First-principles data

Compound  Symmetry  Theory  Remark  Result
lead tin iodide PbSnI6  R3  PBE+D3(BJ)  -  lowest zone-center optical phonon frequency (negative if imaginary) 28.95 cm⁻¹
In2CO  P3m1  SevenNet-l3i5 (machine-learned potential)  -  lowest zone-center optical phonon frequency (negative if imaginary) 83.75 cm⁻¹
indium aluminum selenide InAlSe3  R3c  PET-OMat-S+D3(BJ) (machine-learned potential)  -  lowest zone-center optical phonon frequency (negative if imaginary) 63.54 cm⁻¹
Pd2TeSe3  P2_1  PET-OMat-S (machine-learned potential)  -  lowest zone-center optical phonon frequency (negative if imaginary) 51.29 cm⁻¹
praseodymium iron gallium antimonide PrFe2GaSb  I4mm  SevenNet-l3i5 (machine-learned potential)  doubtful: it relaxed to a cell whose proportions differ from the given one's by over 8%  lowest zone-center optical phonon frequency (negative if imaginary) 86.54 cm⁻¹
intermetallic NiCuAl3  P3m1  PBE  -  lowest zone-center optical phonon frequency (negative if imaginary) 156.6 cm⁻¹
BiSbSeTe2  Pm  PET-OMAD-S+D3(BJ) (machine-learned potential)  -  lowest zone-center optical phonon frequency (negative if imaginary) 45.07 cm⁻¹
Ag3Br2I  I4/mmm  PBEsol  -  lowest zone-center optical phonon frequency (negative if imaginary) 24.95 cm⁻¹; mean high-frequency relative permittivity 7.037
cadmium mercury zinc sulfide Cd2HgZn2S5  R3m  PBE  -  lowest zone-center optical phonon frequency (negative if imaginary) 23.13 cm⁻¹
yttrium niobium oxide YNbO4  P2/c  PBEsol  -  lowest zone-center optical phonon frequency (negative if imaginary) 143.3 cm⁻¹
intermetallic MnFe2Co  P3m1  PET-OMat-S (machine-learned potential)  -  lowest zone-center optical phonon frequency (negative if imaginary) 147.8 cm⁻¹
hafnium zirconium tungsten carbide Hf2ZrWC4  C2/m  PET-MAD-S 1.6 (machine-learned potential)  -  lowest zone-center optical phonon frequency (negative if imaginary) 80.67 cm⁻¹